Calculated properties

InGaZnO4 quenched into the amorphous state at 3 K ps⁻¹, O atom (neighbours Ga at 1.96 Å (which has 5 O), Zn at 2.00 Å (4 O), In at 2.08 Å (4 O); 2.62 Å from the defect) at an O vacancy holding one H (charge +1; as H on metal; the missing O was bonded to 1 Ga and 2 Zn; nearest metals Ga at 1.5 Å, Zn at 2.0 Å, Zn at 2.6 Å, Ga at 2.9 Å and Ga at 2.9 Å)
functional: r²SCAN
remark: not checked against measurements; a learned potential made the glass; includes a lasting rearrangement of the glass; without the cell's charged background, about 0.2 eV higher per unit of positive charge; with the core hole its sign may differ
initial-state ΔBE(O 1s) vs. the O mean in the defect-free film: -0.34 eV
initial-state O 1s core-level binding energy shift relative to the same atom in the defect-free structure: -0.33 eV